At the HSE06 (partly with r2SCAN force constants) + T-matrix and Boltzmann transport level, interstitial F in 3C-SiC [F-43m] (charge -1, no free-carrier scattering, 1e20 defects/cm³) (remark: the same calculation in r2SCAN missed its lab check on dopants that give free carriers; the defect's scattering is probably a little low) shows a mean phonon-defect scattering rate at 2 THz (force-constant perturbation only) of 0.10 ns⁻¹, a mean phonon-defect scattering rate at 3 THz (force-constant perturbation only) of 0.54 ns⁻¹, a mean phonon-defect scattering rate at 4 THz (force-constant perturbation only) of 1.8 ns⁻¹, a mean phonon-defect scattering rate at 6 THz (force-constant perturbation only) of 9.2 ns⁻¹, a mean phonon-defect scattering rate at 8 THz (force-constant perturbation only) of 32 ns⁻¹ and a mean phonon-defect scattering rate at 12 THz (force-constant perturbation only) of 31 ns⁻¹.